Simulation summary

With r2SCAN+rVV10, we obtain for the band of the antisymmetric C-H stretch of CH3 bonded to C (4 modes per cell) at the reacting site after the step AlMe2(OiPr) → AlMe(OiPr)* + Me* on bare Mo(110) (1.1 nm² cell) (remark: such values missed their lab check in r2SCAN+rVV10; the product may have lower forms) a harmonic wavenumber of the band's lowest mode of 3074 cm-1 and a harmonic wavenumber of the band's highest mode of 3109 cm-1.
Calculations on an O atom (bonded to 1 In, 2 Ga and 1 Zn; 2.96 Å from the defect) at an O vacancy with one H 3.3 Å away (charge -1; as H on metal; the missing O was bonded to 2 Ga and 1 Zn; the metals nearest to the vacant site are In at 1.5 Å, Ga at 1.8 Å, Zn at 2.1 Å, In at 3.2 Å and Ga at 3.3 Å) in amorphous In-Ga-Zn oxide (In:Ga:Zn = 1:2:1) with r2SCAN (remark: such values missed their lab check; a learned potential made the glass; metals trap two of the electrons, and in HSE06 such forms are almost never as stable as charge +1) yield a quadrupole coupling C_Q of ¹⁷O of 1.55 MHz and a field-gradient asymmetry η of 0.56.
With r2SCAN+rVV10, we obtain for GaEt3 adsorbed on bare rutile SnO2(110) (0.78 intact molecules per nm²) (remark: partly dissociated, with a bond stretched by over 18%; the gap nearly closes, so it's sensitive to the cell and method; at best metastable, as a reacted form is lower in r2SCAN+rVV10) a shortest bond from adsorbate Ga to surface O of 1.90 Å, a largest change in Ga-C bond length on adsorption of 0.367 Å, a largest change in C-C bond length on adsorption of -0.049 Å and a largest change in C-H bond length on adsorption of -0.011 Å.
Calculations on Ir interstitial in a-GeSe2 (cell average, taking the minimum-energy configuration from each cell) with HSE06 on r2SCAN geometries (remark: not checked against measurements; a learned potential made the glass; the guest binds to a flaw of the glass in some cells; inside a band) yield a transition level above valence band (+2/+1) of -0.28 eV.
With DD-PBE0 on HSE06 geometries, we obtain for La on Hf's site next to Ta on Hf's site in HfO2 [Pca21] (charge +1, spin 1/2, about C1 symmetry, nucleus: Hf with 7 O at 2.02 to 2.24 Å, 2.09 Å from the atom with the most spin) (remark: a lower, rearranged state exists; the electron may be partly the host's own; the isotropic part lacks core polarization) an isotropic ¹⁷⁷Hf hyperfine coupling a of -24.2 MHz and an axial ¹⁷⁷Hf hyperfine coupling b (A∥ = a + 2b) of -0.86 MHz.
Calculations on the etch step (*O)SiF3 + CF3(g) → *OCF3 + SiF3(g) (CF3• breaking the last Si-O back bond, from the O side; once the site has reacted with 1 HF) on a-SiO2 surface, F surface density 4.1 nm⁻² (initial bond lengths at one Si site: Si–F 1.56, 1.56, 1.57 Å, Si–O 1.60 Å, cell area 1.45 nm²) with r2SCAN+rVV10 (remark: not checked against measurements; one patch of a glass that a learned potential made; one site of one small amorphous model; the surface is metastable, as it has a lower form) yield an adsorption energy before reaction (negative if bound) of -0.23 eV, a reaction energy (from the separated reactants to the separated products) of 1.46 eV and a reaction energy (from the separated reactants to the adsorbed products, before desorption) of 1.62 eV.
Calculations on Ge on Al's site next to Zr on Al's site in wurtzite AlN [P63mc] (charge -1, spin 1/2, about Cs symmetry, nucleus: Al with 4 N at 1.87 to 1.90 Å, 3.01 Å from the atom with the most spin, mean of 2 alike) with r2SCAN on HSE06 geometries (remark: the isotropic part lacks core polarization) yield an isotropic ²⁷Al hyperfine coupling a of 6.73 MHz and an axial ²⁷Al hyperfine coupling b (A∥ = a + 2b) of 0.81 MHz.
Calculations on a C atom (in C5H5Mn; bonded to H, 2 C and Mn; one of 5 alike) of the adsorbed product of the step Si-H* + MnCp2 → Si-Mn(C5H5)* + CpH on Si(100)-(2×1):H with H–Si–Si–H dimers (surface coverage 0.85 nm⁻²) with PBEsol ΔSCF on r2SCAN+rVV10 geometries (remark: its lab check passed, but had no case like this; the product may have lower forms) yield a core-level C 1s binding energy (from the vacuum level of the adsorbate-free surface, calibrated to one measured line) of 289.74 eV.